DFT results

Formula & Symmetry & Case & Method & Remark & Result \\
\hline
trigonal HfTi2S2Se4 & P3m1, No. 156 & constrained to the HfZr2S2Se4 lattice & r2SCAN+D3(BJ) & doubtful: a control may not isolate what it is meant to, or may not be quite as described & shear modulus (VRH average) 19.65 GPa; E_VRH 45.08 GPa; elastic modulus C11 99.50 GPa; elastic modulus C12 13.81 GPa; elastic modulus C13 1.60 GPa; elastic modulus C44 8.61 GPa \\
tetragonal TiMnAu6 & P4/mmm, No. 123 & - & MACE-MPA-0 (machine-learned potential) & - & shear modulus (VRH average) 23.75 GPa; E_VRH 67.06 GPa; elastic modulus C11 147.1 GPa; elastic modulus C12 109.1 GPa; elastic modulus C13 120.8 GPa; elastic modulus C33 145.0 GPa \\
tetragonal CrRuIr2 & P4/mmm, No. 123 & constrained to the NbRuIr2 lattice & MACE-MPA-0 (machine-learned potential) & - & shear modulus (VRH average) 161.7 GPa; E_VRH 378.5 GPa; elastic modulus C11 375.8 GPa; elastic modulus C12 102.9 GPa; elastic modulus C13 99.79 GPa; elastic modulus C33 367.0 GPa \\
Ga4BNP4 & R3m & - & MACE-MPA-0 (machine-learned potential) & - & shear modulus (VRH average) 38.82 GPa; E_VRH 101.0 GPa; elastic modulus C11 144.1 GPa; elastic modulus C12 63.93 GPa; elastic modulus C13 50.50 GPa; elastic modulus C33 144.3 GPa \\